Calculated properties

harmonic transition-state theory on r2SCAN+rVV10//rev-vdW-DF2 run on the reaction Mo(CH2CHCH2)* → Mo(CH2CCH2)* + H* on Mo(321) (remark: the same calculation in rev-vdW-DF2 missed its lab check on barriers) finished: log₁₀ of the forward rate constant k_f (s⁻¹) at 200 °C = 5.8, log₁₀ of the forward rate constant k_f (s⁻¹) at 300 °C = 7.1, log₁₀ of the forward rate constant k_f (s⁻¹) at 400 °C = 8.0, log10 k_b (s⁻¹ per site, unit coverages) at 300 °C = 3.9
harmonic transition-state theory on r2SCAN+rVV10//rev-vdW-DF2 run on reaction Ru(chd)(CO)* → Ru(CO)* + chd* on Ru(10-15), chd: 1,3-cyclohexadiene (remark: the same calculation in rev-vdW-DF2 missed its lab check on barriers) finished: log₁₀ of the forward rate constant k_f (s⁻¹) at 200 °C = 5.9, log₁₀ of the forward rate constant k_f (s⁻¹) at 300 °C = 7.3, log₁₀ of the forward rate constant k_f (s⁻¹) at 400 °C = 8.3, log10 k_b (s⁻¹ per site, unit coverages) at 300 °C = 4.5